Computed values

r2SCAN ΔSCF on r2SCAN+rVV10 geometries predicts that a surface Hf atom (bonded to 6 O, and to O of the adsorbate; 1.5 Å below the adsorbate-free surface's top heavy atom; one of 2 alike) beside intact adsorbed Hf(OtBu)4 on hydroxylated monoclinic HfO2(-111), with 2.3 terminal OH and 2.3 bridging OH per nm² (coverage 0.57 per nm²) (remark: its lab check passed, but had no case like this; its calibration, in a metal, may not carry over; less sure for a transition metal in a compound) has a core-level Hf 4f7/2 binding energy (from the vacuum level of the adsorbate-free surface, calibrated to one measured line) of 21.32 eV.